Calculations on ordered Hg0.25Zn0.75Te (#31) with G0W0 from r2SCAN yield a calculated difference between the direct and fundamental G0W0 band gaps without excitonic effects of 0.00 eV.
With HSE06, we obtain for Ag2BiCuSe4 (#121) a calculated energy band gap of 0.00 eV.
With r2SCAN, we obtain for W2O3(PO4)2 (#62) a bulk elastic modulus of 48 GPa.
Calculations on BZBP (#31) with G0W0 from r2SCAN yield a calculated E_g (G0W0) of 8.06 eV.
Calculations on Hf6CN2 (P-31m) (no spin) with r2SCAN yield a calculated energy band gap of 0.00 eV.
With r2SCAN+rVV10, we obtain for CaPd2P2(114) (#139) a surface energy σ of 1.21 J/m².
Calculations on CuCdAlS3 (C2221) with r2SCAN+rVV10 yield a cell volume per atom of 20.3 A^3/atom.
With r2SCAN, we obtain for VCrAlC(0001) (#164) a surface energy σ of 2.48 J/m².